DFT results

- FeO (space group P42/mmc), (101) surface, 7.4 Å film: r2SCAN (remark: not the ground state) calculated band gap 0.0 eV
- Ta3NbS8 (space group P-3m1): rVV10 density of states N(E) averaged over approximately EF ± 0.4 eV 0.506 states/eV per atom, polycrystalline shear modulus in the Voigt-Reuss-Hill approximation 29.86 GPa, isotropic Young's modulus in the Voigt–Reuss–Hill (VRH) scheme 73.92 GPa, second-order elastic constant C11 152.7 GPa, second-order elastic constant C12 34.16 GPa, second-order elastic constant C13 14.69 GPa